Computed values

Calculations on an O atom (bonded to 1 In, 1 Ga and 2 Zn; 2.81 Å from the defect) at an O vacancy (charge 0; the missing O was bonded to 2 In, 1 Ga and 1 Zn; nearest metals Ga at 1.6 Å, In at 1.9 Å, Zn at 2.3 Å, In at 2.7 Å and Ga at 3.0 Å) in amorphous In-Ga-Zn oxide (In:Ga:Zn = 1:1:2) with r²SCAN (remark: such values missed their lab check; a learned potential made the glass; includes a lasting rearrangement of the glass) yield a ¹⁷O quadrupolar coupling constant C_Q of 2.14 MHz and a quadrupole asymmetry parameter η of 0.72.
Calculations on C on O's site next to Ga on Al's site in α-Al2O3 (R-3c) (charge +3, spin 1/2, about C1 symmetry, nucleus: O with 3 Al at 1.84 to 1.96 Å and 1 Ga at 1.91 Å, 2.58 Å from the atom with the most spin) with r²SCAN on HSE06 geometries (remark: in a test radical the isotropic part was over 25% off the all-electron value) yield a ¹⁷O hyperfine coupling (Axx + Ayy + Azz)/3 of -19.0 MHz and a uniaxial hyperfine constant b of the oxygen-17 nucleus (A∥ = a + 2b) of -9.52 MHz.
With r²SCAN, we obtain for a Ga atom (bonded to 4 O; 3.23 Å from the defect) at interstitial H (charge +1; as a hydroxyl; nearest metals Ga at 2.5 Å, Ga at 2.5 Å, In at 2.8 Å, In at 2.8 Å and Ga at 3.2 Å) in amorphous form of InGaZnO₄ (remark: not checked against measurements; a learned potential made the glass; includes a lasting rearrangement of the glass; without the cell's charged background, about 0.2 eV higher per unit of positive charge; with the core hole its sign may differ) a ΔEB(Ga 1s, initial state) with respect to the pristine-film Ga average of 0.08 eV and an initial-state ΔBE(Ga 1s) vs. the same atom without the defect of -0.16 eV.
With r²SCAN+rVV10 on rev-vdW-DF2 geometries, we obtain for an ordered monolayer of the amine C18H39N (R-NH2 → RNH2*, R = octadecyl) on bare CoSi2(111), ending in a Si-Co-Si trilayer (4.1 molecules per nm², 2 per cell) (remark: not checked against measurements; not every molecule is bonded to the surface) a reaction energy per molecule relative to the uncoated surface and gas-phase molecules (negative = favorable) of -2.28 eV.
With r²SCAN, we obtain for AlAs (F-43m) with S on 6.25% of the As sites (1.4×10²¹ cm⁻³) (periodic array of neutral dopants, at the undoped r2SCAN lattice) (remark: not checked against measurements) a SOC-induced change in EF − E_CBM (undoped host, rigid-band approximation, same electron concentration) of 0.000 eV.
Calculations on the reaction Te (adatom) + P (top layer) → Te (top layer) + P (adatom) (an adatom's exchange into the top layer) on bare GaP(110) surface (lateral cell area of 1.25 nm²) with r²SCAN+rVV10 (remark: not checked against measurements) yield a forward activation energy of 1.08 eV and an activation energy of the reverse reaction of 0.50 eV.
Calculations on the (C_O + Ba_Hf) complex in monoclinic HfO₂ (charge state +1, total spin 1/2, O site with CN = 3 (avg. O–Hf 2.08 Å), point group ≈ C1) with r²SCAN on HSE06 geometries (remark: this charge is never the stable one) yield a combined contribution of all barium atoms to the net spin magnetisation of 0.01 electrons, a combined contribution of all carbon atoms to the net spin magnetisation of 0.62 electrons, a combined contribution of all hafnium atoms to the net spin magnetisation of 0.09 electrons and a combined contribution of all oxygen atoms to the net spin magnetisation of 0.28 electrons.
With LC-ωPBE-D3(BJ)/SMD//B3LYP-D4 with no outer waters, we obtain for the aqueous conversion of [Pb(C2H5O7P2)(H2O)3]⁻ (roughly square pyramidal, singlet, ligand bound by 2 phosphoryl O, protonated at alcohol O and phosphoryl O) to [Pb(C2H5O7P2)(H2O)]⁻ (seesaw, singlet, ligand bound by 3 phosphoryl O, protonated at alcohol O and phosphoryl O) (balanced by liquid water; ligand, in any protonation state: 1-hydroxyethane-1,1-diphosphonate) (remark: not checked against measurements) a Gibbs energy change under standard-state conditions at 25 °C of -33.4 kJ/mol.
With binary-encounter-Bethe (BEB) theory on Hartree-Fock orbitals with an ωB97M-V threshold, we obtain for gaseous MoCl5(OH) (name: pentachloro(hydroxo)molybdenum) (remark: not checked against measurements) an electron-impact TICS at 12 eV of 0.282 Å² and an electron-impact TICS at 15 eV of 2.11 Å².
Calculations on the (Si_In + Be_In) complex in zinc-blende InP (F4̄3m, No. 216) (charge 0, Cs symmetry, local vibrational mode: the 3rd highest of 12 found about its light atoms) with RPBE at r²SCAN's lattice (remark: further local modes may be missing; the cell may be too small) yield a harmonic mode frequency ω (64-site supercell, Brillouin zone sampled at one point) of 413 cm⁻¹.
Calculations on Ca migration by the vacancy mechanism in MoC (P-6m2) (on Mo's site, paired with a vacancy of Mo) with PBEsol on r²SCAN geometries (remark: not checked against measurements; activation energies built on it missed their lab check) yield a migration barrier within the (001) plane of 4.36 eV, an upper bound on the 3D migration barrier of 4.43 eV and an E_saddle,max (solute hops) − E_min (solute–vacancy pair) of 1.52 eV.
With r²SCAN, we obtain for Ru substituting for Mo at the coincidence interface of tetragonal MoSi2(110) with β-Si3N4(0001) (substituting on the most compressed Mo site, one solute atom per 0.53 nm², matched at 3:1 surface cells, rotated by 29.9°, Si3N4 strained by 3.1% and 2.8%) (remark: not checked against measurements; an idealized interface, with no sites tried inside the Si3N4) a bulk-to-segregation-site energy difference for the solute, substitutional in bulk MoSi₂ as reference (negative = exothermic segregation) of -2.40 eV.